Simulation summary

Calculations on Cu3Ni4 [I4/mmm, No. 139] (-1.5% (001) biaxial strain) with r²SCAN yield a density of electronic states g(E) within roughly 0.2 eV on either side of the Fermi level of 0.909 states/eV per atom, a spin polarization around the Fermi energy of -63.47 %, a largest local spin magnetic moment μ_spin of 0.631 μB, a total energy per atom referenced to zero strain of 3.153 meV/atom and an average of the two in-plane principal stresses (tension taken as positive) of -3.403 GPa.

Calculations on AuCsHgS2 [Cmme, No. 67] with evGW@r²SCAN yield a computed E_g of 3.0 eV.

With MACE-MPA-0 (machine-learned potential), we obtain for MgZr7 [Immm] a ΔE_f of 0.0 eV/atom.

Calculations on CoLiMgPb [F-43m, No. 216] with MACE-MPA-0 (machine-learned potential) yield a ΔE_f of 0.0 eV/atom.

Calculations on beta-GaS [P63/mmc, No. 194] with r²SCAN+D4 yield an effective mass of electrons of 0.48 m_0.

With PET-OMAD-S (machine-learned potential), we obtain for Ga2Al4N3P3 [Cm] a G_VRH of 61.26 GPa, a VRH Young's modulus of 156.7 GPa, a VRH Poisson's ratio of 0.279, an estimated Vickers hardness (empirical correlation) of 9.250 GPa, a polycrystalline longitudinal sound velocity of 7.528 km/s and a shear sound speed (polycrystalline) of 4.168 km/s.

With DFT-LDA, we obtain for CoNi2Si2 [I4/mmm, No. 139] (at the lattice parameters of WNi2Si2) a total magnetic moment per atom of 0.1 μB per atom.

Calculations on hexagonal Ga2S3 with r²SCAN yield a ΔE_f of -0.8 eV/atom. In the lab, Ga2S3 (Cc) shows a formation enthalpy of -516.3 kJ/mol (298 K).

Calculations on Ge3SrZn4 [P4/mmm, No. 123] with MS-PBEl yield a density of electronic states g(E) within roughly 0.2 eV on either side of the Fermi level of 0.218 states/eV per atom.

With PET-OMat-S (machine-learned potential), we obtain for Ti2Ni7 [Fmmm] a V/N of 12 Å3/atom.

Calculations on Cu2Ge [P4/nmm] with TM (remark: doubtful: it includes the strain energy of another functional's geometry) yield a ΔE_f of 0.0 eV/atom.

With OFR2, we obtain for Ba2YZrO6 [C2/m] (+1.5% biaxial strain in the (010) plane) a density of electronic states g(E) within roughly 0.2 eV on either side of the Fermi level of 1.004 states/eV per atom.

With r²SCAN, we obtain for In2Ni5Sn [I4/mmm, No. 139] a V/N of 14 Å3/atom.

Calculations on Ag3PS4 [I-42m] (-2% biaxial strain in the (001) plane) with PET-MAD-S 1.6 (machine-learned potential) yield a total energy per atom referenced to zero strain of 2.614 meV/atom and an average of the two in-plane principal stresses (tension taken as positive) of -0.983 GPa.

Calculations on RuO2 [P42/mnm] (+1% biaxial strain in the (110) plane, other dimensions held) with WC yield a density of electronic states g(E) within roughly 0.2 eV on either side of the Fermi level of 0.599 states/eV per atom.

Calculations on BaNiS3 [P63/mmc, No. 194] (at the lattice parameters of BaPdS3) with r²SCAN yield an average nearest-neighbour interatomic distance of 2.513 angstrom and a mean distance between the nickel site and the 6 closest atoms of 2.305 angstrom.

With r²SCAN-L, we obtain for NbS2 [P63/mmc, No. 194] a density of electronic states g(E) within roughly 0.4 eV on either side of the Fermi level of 0.605 states/eV per atom.

Calculations on Ag2LiSbSe4 [I-4, No. 82] with r²SCAN0 yield a computed E_g of 2.2 eV.

Calculations on Ta3MoSe6Te2 [Pmm2] with r²SCAN+rVV10 (remark: doubtful: it includes the strain energy of another functional's geometry) yield a ΔE_f of -0.7 eV/atom.

Calculations on InNa2ScSe4 [I-4, No. 82] with AM05 (remark: doubtful: it relaxed to a cell whose proportions differ from the given one's by over 8%) yield a V/N of 31 Å3/atom.

Calculations on InGa6As7 [R3m] (-2.4% biaxial strain in the (0001) plane) with evGW0@r²SCAN yield a computed minimum direct band gap of 1.196 eV.

Calculations on C10H10Br2N2Pd [C2/m, No. 12] with r²SCAN+rVV10 yield a density ρ of 2.409 g/cc, an average nearest-neighbour interatomic distance of 1.252 angstrom, a cell parameter a of 7.352 angstrom, a lattice parameter b of 14.63 angstrom, a length of lattice vector c of 5.446 angstrom and a lattice angle β of the conventional cell of 92.85 °.

With r²SCAN, we obtain for Ca6Si5SnSr6 [P-6, No. 174] (+1.5% (0001) biaxial strain) a perpendicular strain ε_⊥ along the (0001) normal of -0.927 %.

Calculations on Co3Mn2NiPd2 [P-4m2, No. 115] with PBEsol+DMFT yield a max. long-lived d moment (PM state) of 3.472 μB and a highest instantaneous on-site magnetic moment of the d electrons of 3.647 μB.

Calculations on wolframite-type MoNiO4 (under uniaxial strain of -0.8% in the [010] direction) with PBEsol+DMFT yield a max. long-lived d moment (PM state) of 1.836 μB and a highest instantaneous on-site magnetic moment of the d electrons of 1.886 μB.

Calculations on Mn7Sn [I4/mmm] with GGA-PBEsol (remark: not the ground state; doubtful) yield a density of electronic states g(E) within roughly 0.2 eV on either side of the Fermi level of 1.086 states/eV per atom, a spin polarization around the Fermi energy of 15.37 %, a G_VRH of 92.27 GPa, a VRH Young's modulus of 234.4 GPa, an elastic modulus C11 of 233.6 GPa and an elastic modulus C12 of 136.8 GPa.

Calculations on Al5AsGaP5 [Pmm2, No. 25] with PET-OMAD-S (machine-learned potential) yield a V/N of 21 Å3/atom.

Calculations on NbSe2 [P63mc, No. 186] (under uniaxial strain of +0.5% in the [11-20] direction) with rev-vdW-DF2 yield a density of electronic states g(E) within roughly 0.4 eV on either side of the Fermi level of 0.744 states/eV per atom, a total energy per atom referenced to zero strain of 0.182 meV/atom and a uniaxial normal stress (compression negative) of 0.616 GPa.

With DFT-LDA, we obtain for Ag2HgS2SnTe2 [C2, No. 5] (remark: doubtful: it includes the strain energy of another functional's geometry) a ΔE_f of -0.2 eV/atom.

With r²SCAN, we obtain for Ag2AsMn2S6 [C2, No. 5] (remark: doubtful) a density of electronic states g(E) within roughly 0.4 eV on either side of the Fermi level of 0.278 states/eV per atom and a spin polarization around the Fermi energy of 74.98 %.

Calculations on CuHfLiSn4Zr [Pmm2, No. 25] with optB86b-vdW yield a reflectance (589 nm) of 54.65 %, an optical constant n at 589 nm of 3.665, an optical constant k at λ = 589 nm of 3.251, an optical constant n at 193 nm of 0.905 and an optical constant k at λ = 193 nm of 2.586.

Calculations on Cl4Si [I-43m, No. 217] with HSE06+D3 yield an effective mass of electrons of 0.63 m_0.